Cs4Sn3PbCl12 in Im-3m by DFT-PBEsol => density 3.715 g/cm³, mean distance to the nearest neighbour 2.986 Å, lattice constant a 11.08 Å, mean distance from Pb to its 6 nearest neighbours 2.801 Å, mean distance from Sn to its 6 nearest neighbours 2.759 Å
Al4SbPAs2 in Pm by PET-OMat-S (machine-learned potential) => bulk modulus 65 GPa
BiSbS3 in R3m, freestanding sheet, 3 monolayers by HSE06@PBE => calculated band gap 1.0 eV
Ni3Co2Fe in P4mm by EAM (force field) => volume 11 Å³/atom